First-principles data

We ran CCSD(T)//ωB97X-D3(BJ) on the gas-phase dissociation OAc → CO2 + CH3 (parent molecule: the neutral radical of the acetato ligand) (remark: not checked against measurements) and found that its bond dissociation energy at 0 K is -0.68 eV.
We ran B2GP-PLYP-D3(BJ)//ωB97X-D3(BJ) on the gas-phase dissociation RhCl3 → RhCl2 + Cl (remark: not checked against measurements; a ground state's spin is unsure) and found that its bond dissociation energy at 0 K is 2.24 eV.
We ran ωB97M-V//ωB97X-D3(BJ) on H atom loss from gaseous CH2ClCH2Cl to form CH2ClCHCl (parent molecule: 1,2-dichloroethane) (remark: not checked against measurements) and found that its bond dissociation energy at 0 K is 4.10 eV.
When Br atom loss from gaseous MoCl3Br to form MoCl3 is calculated with ωB97M-V//ωB97X-D3(BJ) (remark: not checked against measurements), the bond dissociation energy at 0 K is 2.61 eV.
When the gas-phase dissociation Hnacnac → CH3NHCCHC(CH3)NCH3 + CH3 (parent molecule: N,N'-dimethyl-2,4-pentanediimine (enamine)) is calculated with ωB97M-V//ωB97X-D3(BJ) (remark: not checked against measurements), the bond dissociation energy at 0 K is 4.31 eV.
We ran r2SCAN-D4//ωB97X-D3(BJ) on the gas-phase dissociation SOF4 → SOF3 + F (remark: not checked against measurements) and found that its bond dissociation energy at 0 K is 3.54 eV.
We ran PBE0-D3(BJ)//ωB97X-D3(BJ) on the reaction SnH2(OH)(g) → SnH2(g) + OH(g) (remark: not checked against measurements) and found that its bond dissociation energy at 0 K is 2.72 eV.
When the gas-phase dissociation NMe2Pr → (CH3)2NCH2CH2 + CH3 (parent molecule: N,N-dimethylpropylamine) is calculated with B2GP-PLYP-D3(BJ)//ωB97X-D3(BJ) (remark: not checked against measurements), the bond dissociation energy at 0 K is 3.67 eV.
When the gas-phase dissociation TeHMe → TeH + CH3 is calculated with B2GP-PLYP-D3(BJ)//ωB97X-D3(BJ) (remark: not checked against measurements), the bond dissociation energy at 0 K is 2.13 eV.
We ran PBE0-D3(BJ)//ωB97X-D3(BJ) on O atom loss from gaseous ZrOI to form ZrI (remark: not checked against measurements; a ground state's spin is unsure) and found that its bond dissociation energy at 0 K is 7.63 eV.
We ran PBE0-D3(BJ)//ωB97X-D3(BJ) on the gas-phase dissociation EtPO3H2 → CH3CH2PO2OH + H (parent molecule: ethylphosphonic acid) (remark: not checked against measurements) and found that its bond dissociation energy at 0 K is 4.59 eV.
We ran ωB97M-V//ωB97X-D3(BJ) on the gas-phase dissociation AlH3(PMe3) → AlH2(PMe3) + H (remark: not checked against measurements) and found that its bond dissociation energy at 0 K is 3.69 eV.
When the gas-phase dissociation Hf(NEtMe) → Hf + NEtMe is calculated with PBE0-D3(BJ)//ωB97X-D3(BJ) (remark: not checked against measurements; an atom's spin-orbit lowering may be too small), the bond dissociation energy at 0 K is 3.84 eV.
When Cl atom loss from gaseous TaCl2Br2 to form TaClBr2 is calculated with r2SCAN-D4//ωB97X-D3(BJ) (remark: not checked against measurements; a ground state's spin is unsure), the bond dissociation energy at 0 K is 4.55 eV.
When the gas-phase dissociation PHMe → PH + CH3 is calculated with r2SCAN-D4//ωB97X-D3(BJ) (remark: not checked against measurements), the bond dissociation energy at 0 K is 2.72 eV.
When the gas-phase fragmentation of Ni(O2CH) into atomic nickel and O2CH is calculated with r2SCAN-D4//ωB97X-D3(BJ) (remark: not checked against measurements; an electronic state is unsure), the bond dissociation energy at 0 K is 3.82 eV.
When Cl atom loss from gaseous MoH2Cl to form MoH2 is calculated with B2GP-PLYP-D3(BJ)//ωB97X-D3(BJ) (remark: not checked against measurements), the bond dissociation energy at 0 K is 3.97 eV.
When the gas-phase dissociation CH3CF2 → CH2=CF2 + H (parent molecule: 1,1-difluoroethyl radical) is calculated with CCSD(T)//ωB97X-D3(BJ) (remark: not checked against measurements), the bond dissociation energy at 0 K is 1.66 eV.
When Cl atom loss from gaseous BOCl to form BO is calculated with B2GP-PLYP-D3(BJ)//ωB97X-D3(BJ) (remark: not checked against measurements), the bond dissociation energy at 0 K is 5.10 eV.
When the gas-phase dissociation GaMe(AsH3) → GaMe + AsH3 is calculated with CCSD(T)//ωB97X-D3(BJ) (remark: not checked against measurements), the bond dissociation energy at 0 K is 0.07 eV.
We ran PBE0-D3(BJ)//ωB97X-D3(BJ) on the gas-phase dissociation SnMe(OMe)3 → SnMe(OMe)2 + OCH3 (remark: not checked against measurements) and found that its bond dissociation energy at 0 K is 3.05 eV.
We ran B2GP-PLYP-D3(BJ)//ωB97X-D3(BJ) on the gas-phase dissociation Ti(SiMe3)Cl3 → Ti(SiMe3)Cl2 + Cl (remark: not checked against measurements) and found that its bond dissociation energy at 0 K is 4.64 eV.
We ran PBE0-D3(BJ)//ωB97X-D3(BJ) on the gas-phase dissociation c-C6H12 → C6H11 (SMILES [CH]1CCCCC1) + H (parent molecule: cyclohexane) (remark: not checked against measurements) and found that its bond dissociation energy at 0 K is 4.00 eV.
We ran B2GP-PLYP-D3(BJ)//ωB97X-D3(BJ) on the gas-phase dissociation c-C4H2F4 → C4HF4 (SMILES FC1(F)[C]=CC1(F)F) + H (parent molecule: 3,3,4,4-tetrafluorocyclobutene) (remark: not checked against measurements) and found that its bond dissociation energy at 0 K is 4.95 eV.